DFT results

r2SCAN ΔSCF run on monoclinic HfO₂ (#14), Irᵢ defect, charge +1, atom: Hf with 7 O at 2.08 to 2.24 Å and 1 Ir at 2.54 Å, 2.5 Å from the defect (remark: such values missed their lab check, which had only other elements; the frozen core may make Hf's shifts 10 to 20% too large) finished: Hf 4f XPS chemical shift relative to the defect-free host = -0.05 eV, initial-state Hf 4f binding-energy shift with respect to the pristine crystal = 0.18 eV, final-state term of the Hf 4f CLS (referenced to the defect-free bulk) = -0.23 eV